Simulation summary

With r2SCAN+rVV10, we obtain for Hf₂ZrSe₃Te₃ in Cm a mean atomic volume of 28.3 Å^3/atom.

Calculations on Zn₅S₃Se₂ in Cm with PET-OMat-S (machine-learned potential) yield a mean atomic volume of 21.5 Å^3/atom.